| crystal | space group | method | absorption of a small sphere in water (400 to 700 nm) [μm²/μm³] | absorption of a small sphere in water (700 to 1350 nm) [μm²/μm³] |
|---|---|---|---|---|
| Hf4AgIn5 | P4/mmm, no. 123 | r²SCAN | 12 | 5.8 |
| sillenite-type Bi12GaO20 | - | r²SCAN | 0.64 | 1.4 |
| Mg5PdAu6 | Immm | r²SCAN | 16 | 2.4 |
| TiRuRhZn | F-43m | r²SCAN | 8.0 | 5.4 |
| AcAg2Zn3 | P6/mmm, no. 191 | r²SCAN | 19 | 4.7 |
| RhIr2Zn | C2/m, no. 12 | r²SCAN | 11 | 2.3 |
| TiV2B6 | P6/mmm | r²SCAN | 15 | 5.8 |
| Ga3Al | Imm2, no. 44 | r²SCAN | 1.2 | 0.31 |
| Ba2Ag3ZnAl4 | P-4m2, no. 115 | r²SCAN | 26 | 5.0 |
| Ru2GeSi | P4/mmm, no. 123 | r²SCAN | 11 | 9.3 |
| La5Cu4Zn | P4/mmm, no. 123 | r²SCAN | 22 | 7.1 |
| LaYAg2Sb4 | P4mm, no. 99 | r2SCAN+rVV10 | 13 | 6.8 |